Simulation summary

[DD-r²SCANH] 4H-SiC [P63mc, hexagonal], -1.5% biaxial strain in (11-20), no Poisson relaxation: calculated smallest direct gap = 4.705 eV [experimental value: unstrained SiC (cubic, F-43m): smallest direct gap = 6.0 eV (300 K)]
[HSE03+SOC] Sc4Se3STe2 [C2, monoclinic]: calculated smallest direct gap = 1.631 eV
[HSE06+D3(BJ)] SnS2 [R-3m], +3% uniaxial strain along [1-100]: calculated smallest direct gap = 2.479 eV, E_strain = 7.644 meV atom⁻¹, uniaxial stress (tension positive) = 3.704 GPa [experimental value: unstrained SnS2 (CdI2 type (C6), P-3m1): smallest direct gap = 2.88 eV (direct transition, optical absorption)]
[HSE06] beta-Ga2O3 [C2/m], -2.4% uniaxial strain along [100], other dimensions held: calculated smallest direct gap = 4.320 eV [experimental value: unstrained Ga2O3 (β, C2/m): smallest direct gap = 4.9 eV (ARPES)]